Calculated properties

Crystal; Space group; Case; Theory; Result
(0001)-oriented hexagonal AlHfPt2 surface; P63/mmc; -; learned potential, on a structure that it relaxed and DFT didn't; "adsorption energy of H by a learned potential, which relaxed the structure -0.64 eV; adsorption energy of C by a learned potential, which relaxed the structure 1.33 eV; adsorption energy of CH3 by a learned potential, which relaxed the structure -0.39 eV"
TbNiBi; F-43m; (100) surface; learned potential, on a structure that it relaxed and DFT didn't; "adsorption energy of H by a learned potential, which relaxed the structure -0.29 eV; adsorption energy of CH3 by a learned potential, which relaxed the structure 0.27 eV; adsorption energy of H less that of CH3 by a learned potential, which relaxed the structure -0.56 eV"